Computed values

GaAlBP3 (Imm2) by MACE-MPA-0 (machine-learned potential) → wavenumber of the lowest-lying optical phonon at the Brillouin zone centre (negative if imaginary) 100.7 cm^-1